| crystal | space group | system | theory | result |
|---|---|---|---|---|
| Ga6Te3Se2S | - | 2D slab, isotropic in-plane strain of +2% | GGA-PBE | elastic strain energy 4.983 meV/atom; avg. in-plane σ_2D (tension > 0) 1.104 N/m |
| Na2TaNbO6 | P4/mmm | at 12 GPa | PET-OMat-S (machine-learned potential) | volume per atom 12.0 Å³/atom |
| ordered CdS0.25Se0.75 | No. 156 | - | GGA-PBEsol | volume per atom 27.2 Å³/atom |
| Ag5Cl4Br | C2/m | +3% biaxial strain in the (001) plane | GGA-PBEsol | distance from bromine to the furthest atom in its first coordination sphere 2.854 angstrom; strain component in the direction normal to (001) -4.389 % |
| Ti-Au-Cu compound TiAuCu2 | No. 123 | -3% isotropic strain within the (001) plane | GGA-PBEsol | strain component in the direction normal to (001) 4.968 % |
| Cr7SbO12 | No. 8 | - | PBE+U | net spin moment 1.05 μB per atom |
| ScYAl2O6 (scandium yttrium aluminum oxide) | No. 155 | at 1.5 gigapascals | GGA-PBEsol | volumetric strain -0.723 % |
| AgSbSe2 | No. 166 | - | GGA-PBEsol | volume per atom 22.7 Å³/atom |
| W-Nb-Pt-Ag compound W3Nb3PtAg | No. 47 | - | r²SCAN | bulk modulus B 235 GPa |
| Ta2CSi | R-3m | - | r²SCAN | cell parameter a 3.139 angstrom; lattice parameter c 19.73 angstrom; crystallographic density D_x 11.89 g/cc; average distance from each atom to its closest neighbor 2.321 angstrom |
| TaSiCSn | No. 25 | - | GGA-PBEsol | volume per atom 16.5 Å³/atom |
| GeSi7 | P-43m | -1.5% biaxial strain in the (001) plane | GFN1-xTB (tight binding) | elastic strain energy 4.175 meV/atom; avg. in-plane stress (+ = tension) -2.031 GPa |
| ordered MoSe0.5Te1.5 | No. 156 | under biaxial strain of +1.5% in the (0001) plane, other dimensions fixed | PBE+D3(BJ) | harmonic average of the effective mass of holes over crystal directions 1.321 m_0; elastic strain energy 5.308 meV/atom; avg. in-plane stress (+ = tension) 2.514 GPa |
| ordered Hf0.4Ti0.6N | No. 166 | under uniaxial strain of +1% in the [0001] direction | PET-OMAD-S (machine-learned potential) | elastic strain energy 0.946 meV/atom; tension-positive uniaxial stress 2.991 GPa |
| CrWB2 (chromium tungsten boride) | No. 38 | - | GGA-PBEsol | volume per atom 9.3 Å³/atom |
| ordered CuIn0.5Al0.5O2 | No. 164 | - | SevenNet-l3i5+D3(BJ) (machine-learned potential) | lowest optical phonon frequency at Γ (imaginary shown as negative) 51.49 cm⁻¹ |